DFT results

Compound, Space group, System, Functional, Remark, Surface energy [J/m²]
(100) NaBGeO₄ surface, I4̄, 12.1 Å thin film, vdW-DF-cx, doubtful: it includes the strain energy of another functional's geometry, 1.45
(0001) Pt₃Ag₂ surface, P3̄m1, 11.8 Å thin film, HSE, doubtful: it includes the strain energy of another functional's geometry, 0.98
Cu2HfSe3, C2/m, "(110) surface, 11.2 Å film", HSE, -, 0.47
(110) Ag₂O₃ surface, Fdd2, 4.0 Å thin film, r²SCAN, -, 1.61
(110) BaSr₂Ca₃ surface, P4/mmm, 6.5 Å thin film, GGA-PBEsol, "doubtful: the cells may differ in a second way, such as a distortion that only some of them made, so their differences needn't come from the stated change", 0.41
Ca4BiTe2Br, I4/mmm, "(100) surface, 12.5 Å film", rev-vdW-DF2, doubtful: it includes the strain energy of another functional's geometry, 0.45
CaWO4, I41/amd, "(100) surface, 11.0 Å film", HSE, -, 0.35
(100) EuCuOSe surface, P4/nmm, 5.9 Å thin film, GGA-PBEsol, -, 0.80
(112̄0) HfV₃In₂C₂ surface, P3m1, 6.1 Å thin film, HISS, doubtful: it includes the strain energy of another functional's geometry, 2.09
(112̄0) RaCd₂P₂ surface, P3̄m1, 6.6 Å thin film, r²SCAN+SOC, doubtful: it includes the strain energy of another functional's geometry, 0.63
(101) AgBiF₄ surface, P4/mmm, 9.8 Å thin film, GGA-PBEsol, -, 0.28
AgHg2AlSe4, I-42m, "(100) surface, 15.0 Å film", DFT-LDA, doubtful: it includes the strain energy of another functional's geometry, 0.45